| compound | symmetry | system | functional | calculated band gap [eV] | experimental value |
|---|---|---|---|---|---|
| IrZnIn2 | P63/mmc | - | HSE06 | 0.00 | - |
| CaPtAl2 | R3m | - | r2SCAN | 0.00 | - |
| TaAg2 | P6/mmm | - | LDA | 0.00 | - |
| Rh5Ge3 | Pbam | - | r2SCAN | 0.00 | band gap 0 eV (a metal, no gap) |
| Ag2PO4 | Fddd | - | HSEsol | 0.00 | - |
| Pt2Cu | - | (001) film, about 11 Å thick, with Ni for the outermost Pt | r2SCAN | 0.00 | - |
| NaLiTe | Pnma | (010) face, 6.8 Å film | HSE06 | 2.80 | - |
| Co2Ti3Ge4 | C2/m | - | r2SCAN | 0.00 | - |
| Hf3Co2Cu | P4/mmm | (110) face, 6.7 Å film | HSE06 | 0.00 | - |
| CdAs2 | P2_1/c | - | r2SCAN | 0.22 | CdAs2 (tetragonal, I4122): band gap 1.0 eV |
| Sr8MgIn2 | Immm | - | HSE06 | 0.00 | - |
| Ag4Cu5 | C2/m | - | PBEsol | 0.00 | - |